First-principles data

[rev-vdW-DF2] bromine adatom on silicon-precovered molybdenum (110) (14.3 × 10¹⁴ Si atoms/cm²), surface cell area 1.12 nm²: net Bader charge on the adsorbate = -0.61 e, work function change on adsorption = -0.05 eV, highest harmonic wavenumber of the adsorbate = 184 cm-1
[r²SCAN] Si3Ge (P-4m2) with a substitutional Bi concentration of 2.5×10²⁰/cm³ (0.694% of Si lattice sites), ordered alloy, periodic array of neutral dopants, site beside 2 Si and 2 Ge, at the undoped r2SCAN lattice, site symmetry mm2 (remark: not checked against measurements; another form is close in energy, and other methods may prefer it): mean nearest-neighbor distance of Bi = 2.651 Å, shortest nearest-neighbor distance of Bi = 2.631 Å, longest nearest-neighbor distance of Bi = 2.671 Å, displacement of Bi from the lattice site = 0.01 Å, mean nearest-neighbor distance of the replaced atom in the undoped host = 2.379 Å
[r2SCAN-D4//ωB97X-D3(BJ)] CHCC⁻ formation through loss of neutral CH in DEA to gaseous C4H2, parent molecule: butadiyne (remark: not checked against measurements; a ground state's spin is unsure): thermochemical threshold energy at 0 K = 6.67 eV
[transition-state theory on ωB97M-V//r2SCAN+rVV10] hydroxylated (-111) surface of monoclinic ZrO2, with 4.5 bridging OH groups per nm², reaction BuSH → SBu* + H* (by S-H scission; BuSH = butanethiol), 1.33 nm² surface unit cell, gas-phase pressure of 10 Pa (remark: r2SCAN+rVV10 missed its lab check on sticking probabilities; includes a rearrangement of the surface; the product can fall back, so it assumes a further step that takes 1 s): log10 of the net rate per site in s⁻¹, ignoring competing reactions (150 °C) = 0.0, log10 of the net rate per site in s⁻¹, ignoring competing reactions (250 °C) = -2.7, log10 of the net rate per site in s⁻¹, ignoring competing reactions (350 °C) = -4.5, log10 of the net rate per site in s⁻¹, ignoring competing reactions (450 °C) = -5.8